{"formula": "zinc blende aluminium antimonide", "case": "point defect Re_Al", "xc": "r2SCAN+rVV10", "remark": "this charge state isn't settled", "Bader charge on Re for defect charge state q = +1 [e]": 0.07}
{"formula": "monoclinic Al7BN8", "sg": "Cm, monoclinic", "case": "point defect Re_B, chemically ordered alloy", "xc": "r2SCAN", "remark": "this charge state isn't settled", "Bader charge on Re for defect charge state q = -1 [e]": 0.87}
{"formula": "hafnium zirconate", "sg": "P21, monoclinic", "case": "point defect Re_Zr, chemically ordered alloy", "xc": "r2SCAN", "Bader charge on Re for defect charge state q = +3 [e]": 3.06, "Bader charge on Re for defect charge state q = +2 [e]": 2.83, "Bader charge on Re for defect charge state q = +1 [e]": 2.59, "Bader charge on Re for defect charge state q = 0 [e]": 2.27, "Bader charge on Re for defect charge state q = -1 [e]": 1.85, "Bader charge on Re for defect charge state q = -2 [e]": 1.41}